When an O vacancy with two H inside, in non-crystalline InGaZnO4 (site-averaged value) is calculated with HSE06 (relaxed in HSE06) + transition-state theory with r²SCAN prefactors (remark: a learned potential made the glass; not checked against measurements; a larger cell would probably lower r2SCAN's barrier at some sites), the log10 of the rate per second for two metal-bound H converting to H2, lowest-barrier path, charge 0, at 100 °C is -3.8, the log10 of the rate per second for two metal-bound H converting to H2, lowest-barrier path, charge 0, at 250 °C is 1.1 and the log10 of the rate per second for two metal-bound H converting to H2, lowest-barrier path, charge 0, at 400 °C is 3.8.
We ran HSE06 + transition-state theory with r²SCAN prefactors on (H2)_i in a-InZnO (In:Zn = 1:2) (averaged over sites bordering voids) (remark: a learned potential made the glass; not checked against measurements) and found that its log10 of the lowest-barrier hop rate per second for H2 migration, charge 0, at 100 °C is -2.9, its log10 of the lowest-barrier hop rate per second for H2 migration, charge 0, at 250 °C is 1.5 and its log10 of the lowest-barrier hop rate per second for H2 migration, charge 0, at 400 °C is 3.9.
When the molecular H2 interstitial defect in a-In2O3 (averaged over sites bordering voids) is calculated with DD-PBE0 + transition-state theory with r²SCAN prefactors (remark: a learned potential made the glass; not checked against measurements), the log10 k, k in s⁻¹, for the lowest-barrier conversion H2 → one H on metal + one hydroxyl, charge state 0, 100 °C is 7.9, the log10 k, k in s⁻¹, for the lowest-barrier conversion H2 → one H on metal + one hydroxyl, charge state 0, 250 °C is 9.1 and the log10 k, k in s⁻¹, for the lowest-barrier conversion H2 → one H on metal + one hydroxyl, charge state 0, 400 °C is 9.7.
We ran HSE06 (relaxed in HSE06) + transition-state theory with r²SCAN prefactors on an interstitial H2 molecule in amorphous In-Ga-Zn oxide (In:Ga:Zn = 1:3:2) (mean over sites beside voids) (remark: a learned potential made the glass; not checked against measurements) and found that its log10 of the lowest-barrier hop rate per second for H2 migration, charge 0, at 100 °C is -0.9, its log10 of the lowest-barrier hop rate per second for H2 migration, charge 0, at 250 °C is 2.9 and its log10 of the lowest-barrier hop rate per second for H2 migration, charge 0, at 400 °C is 5.0.